{"compound": "amorphous InGaZnO4 of low density (5.53 g/cm³)", "system": "Zn atom (bonded to 4 O; 2.72 Å from the defect) at an O vacancy holding two H (charge +2; as one H on metal and a hydroxyl; the missing O was bonded to 1 In, 1 Ga and 1 Zn; nearest metals Zn at 1.9 Å, In at 2.1 Å, Ga at 2.7 Å, Zn at 3.4 Å and Zn at 3.4 Å)", "method": "r2SCAN", "remark": "such values missed their lab check; a learned potential made the glass", "quadrupole coupling C_Q of ⁶⁷Zn [MHz]": 27.5, "field-gradient asymmetry η": 0.31}
{"compound": "In-Ga-Zn oxide (amorphous, 1:1:4 metal atomic ratio)", "system": "Zn atom (bonded to 4 O; 3.27 Å from the defect) at an O vacancy holding one H (charge +1; as H on metal; the missing O was bonded to 1 Ga and 2 Zn; nearest metals Zn at 1.9 Å, Ga at 1.9 Å, Zn at 2.3 Å, Zn at 3.5 Å and In at 3.6 Å)", "method": "HSE06 on r2SCAN geometries", "remark": "such values missed their lab check; a learned potential made the glass; the sign means little, as η is near 1", "quadrupole coupling C_Q of ⁶⁷Zn [MHz]": 12.2}
{"compound": "amorphous Ga-Zn oxide (Ga:Zn = 1:2)", "system": "Zn atom (bonded to 4 O; 3.00 Å from the defect) at an O vacancy holding one H (charge -1; as H on metal; the missing O was bonded to 2 Ga and 1 Zn; nearest metals Zn at 1.6 Å, Ga at 1.8 Å, Zn at 3.0 Å, Ga at 3.2 Å and Zn at 3.3 Å)", "method": "r2SCAN", "remark": "such values missed their lab check; a learned potential made the glass; metals trap two of the electrons, and in HSE06 such forms are almost never as stable as charge +1", "quadrupole coupling C_Q of ⁶⁷Zn [MHz]": 14.8, "field-gradient asymmetry η": 0.30}
{"compound": "In-Ga-Zn oxide (amorphous, 1:3:2 metal atomic ratio)", "system": "Zn atom (bonded to 5 O at 1.88 to 2.13 Å), defect-free, quenched sample 4", "method": "r2SCAN with semicore states", "remark": "such values missed their lab check; a learned potential made the glass", "quadrupole coupling C_Q of ⁶⁷Zn [MHz]": -17.3}